Simulation summary

Compound & Symmetry & System & Functional & Lowest Γ-point phonon frequency excluding acoustic modes (imaginary reported as negative) [cm⁻¹] \\
\hline
Bi2 Fe1 Ni1 Zr4 & No. 6 & - & MACE-MPA-0 (machine-learned potential) & 58.19 \\
Au2 Ge1 Mg1 S4 & No. 31 & - & PET-OMat-S (machine-learned potential) & 26.58 \\
Ag1 Cu1 Hg1 Se4 Si1 & No. 82 & - & PET-OMAD-S (machine-learned potential) & 28.89 \\
Hf1 Nb2 O9 Pb3 & No. 164 & - & MACE-MPA-0 (machine-learned potential) & -53.82 \\
Au1 Cu2 Sn4 & No. 12 & - & DFT-PBEsol & 55.19 \\
Ru & - & +1.6% (0001) biaxial strain, out-of-plane dimension fixed & CHGNet 0.3.0 (machine-learned potential) & 115.0 \\
Al2 Co2 Fe1 Ru1 Ti2 & No. 115 & - & DFT (r2SCAN) & 201.7 \\
Al1 Au1 C2 V4 & No. 187 & - & hybrid DFT (HSE06) & 85.70 \\